DFT results

amorphous InGaZnO4 of low density (4.75 g/cm³), In atom (neighbours O at 2.14, 2.14, 2.15, 2.19, 2.23 and 2.48 Å; nearest metal Ga at 3.09 Å; 3.83 Å from the defect) at an O vacancy holding one H (charge 0; as H on metal; the missing O was bonded to 2 Ga and 1 Zn; nearest metals Zn at 1.7 Å, Ga at 1.7 Å, Ga at 2.7 Å, Ga at 3.6 Å and In at 3.8 Å) by LAK on r²SCAN geometries (remark: not checked against measurements; a learned potential made the glass; it may ionize in a larger cell; the isotropic part lacks core polarization; this form is never the stable one in HSE06) -> isotropic part of the ¹¹⁵In hyperfine tensor 144 MHz, smallest-magnitude principal value of the ¹¹⁵In hyperfine tensor 141 MHz, principal ¹¹⁵In hyperfine coupling constant of intermediate magnitude 141 MHz, largest-magnitude eigenvalue of the In-115 hyperfine matrix 150 MHz